First-principles data

| compound | space group | case | observed | method | result |
|---|---|---|---|---|---|
| ceria (CeO2) | - | on the r2SCAN structure | refractive index 2.2 (fluorite, infrared) | r²SCAN with independent particles and HSE06's gap, at long wavelengths | refr. index 2.39; Δn 0.000 |
| Ca3ZrSi2O9 | P21/c | - | - | RPBE | electronic contribution to the dielectric constant 3.24 |